Simulation summary

crystal & symmetry & theory & cell volume per atom [A^3/atom] \\
\hline
rhombohedral AlNaP$_2$Si$_7$ & #160 & HSE06 hybrid DFT & 20.6 \\
tetragonal C$_2$NTi$_6$ & #136 & r2SCAN meta-GGA & 12.8 \\
rhombohedral Bi$_2$Ni$_2$O$_7$ & #166 & r2SCAN+U & 11.6 \\
tetragonal AsBaGeSbSn & #77 & HSE06 hybrid DFT & 31.7 \\